compound  space group  system  method  remark  electron effective mass [m_0]  measured
cubic BaTiO3  Pm-3m  +3% uniaxial strain along [001]  WC  -  0.59  BaTiO3 (P4mm): electron mass 6.5 m_e (n-type)
monoclinic LaMg4NaP4  P2/m  -  PBEsol+D3(BJ)  -  0.42  -
K2NiF4-type ZrSr2O4  -  at 4 GPa  GGA-PBEsol  doubtful  0.50  -
rhombohedral ordered Ge1.5Si1.5N4  R-3m  -  GGA-PBE  -  0.37  -
GaAl2N3  Cmc21  -  GGA-PBEsol  -  0.28  -
InBiSnTe4  -  two-dimensional crystal, +0.75% biaxial strain in its plane  LDA  -  0.24  -
TiOF2  P4/mmm  at 1.5 GPa  LDA  doubtful  1.29  -
orthorhombic Sn2Cs2Cl3Br3  Pmm2  +1.2% biaxial strain in the (001) plane  GGA-PBEsol  -  0.16  -
glaserite NaK3S2O8  -  -  rSCAN  -  0.51  -
orthorhombic K2PbO3 (potassium plumbate)  Cmcm  -  AM05  -  0.46  -
orthorhombic SiO2 (silica)  Fddd  +3.6% uniaxial strain along [001]  GGA-PBEsol  -  0.52  SiO2 (amorphous): electron mass 0.5 m_e (film, tunnelling effective mass, thermally grown thin oxide, Fowler-Nordheim tunnelling)
monoclinic ZnMg5O6  C2/m  -1.2% uniaxial strain along [100]  LDA  -  0.34  -
rhombohedral Bi2LiKO6  R32  -  GGA-PBEsol  doubtful: the gap is so narrow that the bands may be inverted  1.06  -
monoclinic hafnium oxide  -  +2.4% biaxial strain in the (001) plane, other dimensions held  GGA-PBEsol  -  1.40  -
orthorhombic LiSbCr4O8  Imm2  -  PW91  -  0.83  -
MgS  P63mc  -1% biaxial strain in the (0001) plane  PBE+D3(BJ)  -  0.26  -